Simulation summary

At the HSE06 level, Sc3AlC in P63/mmc shows a volume of 18.9 Å³/atom.
According to PET-OMat-S (machine-learned potential), Cd3Zn4Te7 in R3m has a volume of 32.4 Å³/atom.
According to PET-OMat-S (machine-learned potential), Nb3MoV8 in P-4m2 has a shear modulus (Hill average) of 55.41 GPa, a Young's modulus (Hill average) of 150.9 GPa, a highest zone-centre vibration of the computed cell of 371.2 cm⁻¹, an energy of mixing from NbV2 and MoV2 in the Fd-3m structure of -15.84 meV/atom, a Poisson's ratio (Hill average) of 0.361 and a longitudinal speed of sound in a polycrystal of 5.960 km/s.
At the r2SCAN level, LuZrGe in P4/nmm (at the lattice parameters of ScZrGe) shows a phonon-limited resistivity at 300 K of 42.9 μΩ cm.
At the r2SCAN level, YbNi2Si2 in I4/mmm (remark: doubtful: two programs disagree under PBEsol) shows a lattice constant a of 3.917 Å, a lattice constant c of 9.557 Å and a shortest distance from Yb to its first shell of neighbours of 3.027 Å.
At the PET-OMat-S (machine-learned potential) level, Mg4PtPdGe2 in P-6m2 shows a volume of 18.1 Å³/atom.
At the r2SCAN level, Ge6S2Te3Se in Cm (remark: doubtful: it relaxed to a cell whose proportions differ from the given one's by over 8%) shows a bulk modulus of 29 GPa.
At the r2SCAN level, Fr2CsK3Cl6 in C2/m (at the lattice parameters of Fr2CsK3Br6) (remark: without LO-TO splitting) shows a highest zone-center phonon frequency of 121 cm-1.
According to PBEsol+SOC, FeAlH6 in R-3 has a net magnetic moment of 0.12 μB/atom.
At the r2SCAN level, Ca6SiGeO2 in Fm-3m (remark: doubtful: the cell and its end members may not have kept one structure) shows an energy of mixing from Ca3GeO and Ca3SiO in the Pm-3m structure of 0.003 meV/atom.
According to PBEsol, Cd2SSe in R3m (+3% biaxial strain in (0001), no Poisson relaxation) has a calculated band gap of 0.51 eV.
According to PBEsol, MgPtPdAu in Pmmm has a density of states within about 0.2 eV of the Fermi level of 0.600 states/eV per atom, a mean Fermi velocity of 4.757 10⁵ m/s, a Drude plasma energy (mean over directions) of 5.838 eV and a resistivity times mean free path, ρλ (mean over directions) of 9.971 10⁻¹⁶ Ω m².